Q: What does HSE06+rVV10 on r2SCAN+rVV10 geometries give for one Sr atom on free-standing pristine monolayer 1T-HfSe2 (remark: the same calculation in r2SCAN+rVV10 missed its lab check; may not be converged)?
A: The binding energy at the most stable site, relative to the free atom (positive = bound) is 3.17 eV and the transition-state energy relative to the isolated atom, for passage through the sheet is 2.17 eV.